Task: estimate the r²SCAN+D3(BJ) result for Sn substituting for As (site 2 of 2) in In2Al3As4Sb [I-4m2] (1 in 12) (remark: doubtful: it includes the strain energy of another functional's geometry).
Answer: ΔE_sub 2.12 eV

Q: What does r²SCAN give for a two-dimensional crystal of Nb3Br8?
A: The density of electronic states g(E) within roughly 0.4 eV on either side of the Fermi level is 0.257 states/eV per atom.

Task: estimate the PET-OMat-S (machine-learned potential) result for the (010) monoclinic BaPd2SnSb surface [No. 11] (slab thickness = 9.3 Å).
Answer: surface energy γ 0.59 J m⁻²

Task: estimate the HSE06 result for the (110) tetragonal Y5Bi4S surface [No. 87] (slab thickness = 13.6 Å) (remark: doubtful).
Answer: density of electronic states g(E) within roughly 0.2 eV on either side of the Fermi level 0.227 states/eV per atom

Q: What does EV93 give for the (101) surface of ThCuPO [P4/nmm] (10.5 Å film)?
A: The work function is 3.51 eV.

Q: What does r²SCAN give for a neutral Y vacancy (site 2 of 2) in Y8InSn5 [I-4] (28-atom cell)?
A: The average outward movement of the atoms coordinating the defect site is -0.045 Å and the max. displacement of host atoms is 0.409 Å.

Q: What does r²SCAN give for a neutral N vacancy (6-fold site) in Mg3TiTa3N8 [R-3m] (30-atom cell)?
A: The average outward movement of the atoms coordinating the defect site is 0.022 Å and the max. displacement of host atoms is 0.036 Å.

Q: What does HSE12 give for the (010) monoclinic ordered ZnS0.4Se0.2Te0.4 surface [No. 8] (slab thickness = 4.0 Å)?
A: The theoretical VBM–CBM gap is 3.89 eV.

Task: estimate the HSE06 result for rhombohedral Ba2AuP [No. 160].
Answer: average volume per atom 37.6 Å³ per atom

Task: estimate the PBEsol result for monoclinic Fe3Co3Pt2Ni2 [No. 6].
Answer: unit cell dimension a 6.391 Å, cell length b 2.725 Å and c lattice constant 6.764 Å

Task: estimate the MACE-MPA-0 (machine-learned potential) result for RuNi4Al5 [P4/m].
Answer: C44 113.4 GPa, Hill-averaged Poisson ratio 0.300, polycrystalline longitudinal elastic wave velocity v_l 6.651 km s⁻¹, polycrystalline transverse sound velocity 3.555 km s⁻¹ and Debye temperature from elastic constants 510.8 K

Q: What does vdW-DF give for orthorhombic Mg5In [No. 38] (remark: doubtful: it includes the strain energy of another functional's geometry)?
A: The E_f is -0.01 eV/atom.

Task: estimate the Stillinger-Weber (force field) result for monoclinic ordered Cd0.5Hg0.5S0.5Se0.5 [No. 8].
Answer: G_Hill 27.91 GPa, Young's modulus (Voigt–Reuss–Hill average) 72.25 GPa, highest phonon frequency at q = 0 for the cell used in the calculation 350.1 1/cm, enthalpy of mixing ΔH_mix from the R3m end members Hg2SSe and Cd2SSe -1.482 meV/atom, Hill-averaged Poisson ratio 0.294 and polycrystalline longitudinal elastic wave velocity v_l 3.790 km s⁻¹

Task: estimate the r²SCAN+SOC result for rhombohedral Mg4PdAu2 [No. 166].
Answer: density of electronic states g(E) within roughly 0.2 eV on either side of the Fermi level 0.310 states/eV per atom

Task: estimate the PBEsol result for tetragonal Zr6AuAg [No. 139].
Answer: E_f -0.21 eV/atom

Task: estimate the r²SCAN result for the point defect Hg(Li) (site 3 of 4) in rhombohedral Li4CuCl5 [No. 160] (1 out of 16).
Answer: cell spin magnetic moment 1 μB and maximum spin magnetic moment on a single atom 0.237 μB